DFT results

- Cd<sub>4</sub>Te<sub>2</sub>SeS [#121]: DFT-HSE06 complexity factor of the holes in HSE06 0.9, hole mass in HSE06, in the lightest direction 0.37 mₑ, hole mass in HSE06, in the heaviest direction 0.83 mₑ, least vertical distance from the holes' band to the next, near its edge, in HSE06 0.13 eV, assured complexity factor of the holes in HSE06 0.9, assured density-of-states mass of the holes in HSE06 0.41 mₑ
- InS [Pnnm]: DFT-HSE06 complexity factor of the holes in HSE06 2.3, hole mass in HSE06, in the lightest direction 0.35 mₑ, hole mass in HSE06, in the heaviest direction 1.18 mₑ, least vertical distance from the holes' band to the next, near its edge, in HSE06 0.51 eV, assured complexity factor of the holes in HSE06 2.3, assured density-of-states mass of the holes in HSE06 1.00 mₑ
- BaZnOS [#63]: DFT-HSE06 complexity factor of the holes in HSE06 1.4, hole mass in HSE06, in the lightest direction 0.40 mₑ, hole mass in HSE06, in the heaviest direction 2.18 mₑ, least vertical distance from the holes' band to the next, near its edge, in HSE06 0.34 eV, assured complexity factor of the holes in HSE06 1.4, assured density-of-states mass of the holes in HSE06 1.02 mₑ
- Ba2S3 [I41md]: DFT-HSE06 complexity factor of the holes in HSE06 5.8, hole mass in HSE06, in the lightest direction 0.86 mₑ, hole mass in HSE06, in the heaviest direction 28.91 mₑ, least vertical distance from the holes' band to the next, near its edge, in HSE06 0.32 eV, assured complexity factor of the holes in HSE06 5.8, assured density-of-states mass of the holes in HSE06 4.12 mₑ
- thortveitite-type Ca<sub>2</sub>As<sub>2</sub>O<sub>7</sub>: DFT-HSE06 complexity factor of the holes in HSE06 2.7, hole mass in HSE06, in the lightest direction 2.22 mₑ, hole mass in HSE06, in the heaviest direction 3.90 mₑ, least vertical distance from the holes' band to the next, near its edge, in HSE06 0.05 eV, assured complexity factor of the holes in HSE06 1.3, assured density-of-states mass of the holes in HSE06 3.35 mₑ
- Ca3AsBr3 [Pm-3m]: DFT-HSE06 complexity factor of the holes in HSE06 1.8, hole mass in HSE06, in the lightest direction 0.53 mₑ, hole mass in HSE06, in the heaviest direction 0.53 mₑ, least vertical distance from the holes' band to the next, near its edge, in HSE06 0.00 eV, assured complexity factor of the holes in HSE06 1.8, assured density-of-states mass of the holes in HSE06 0.77 mₑ
- wurtzite CdTe [#186]: DFT-HSE06 complexity factor of the holes in HSE06 0.9, hole mass in HSE06, in the lightest direction 0.53 mₑ, hole mass in HSE06, in the heaviest direction 0.84 mₑ, least vertical distance from the holes' band to the next, near its edge, in HSE06 0.04 eV, assured complexity factor of the holes in HSE06 0.9, assured density-of-states mass of the holes in HSE06 0.57 mₑ
- anti-Ruddlesden–Popper Ca<sub>4</sub>As<sub>2</sub>O [#139]: DFT-HSE06 complexity factor of the holes in HSE06 1.3, hole mass in HSE06, in the lightest direction 0.62 mₑ, hole mass in HSE06, in the heaviest direction 0.66 mₑ, least vertical distance from the holes' band to the next, near its edge, in HSE06 0.01 eV, assured complexity factor of the holes in HSE06 1.3, assured density-of-states mass of the holes in HSE06 0.77 mₑ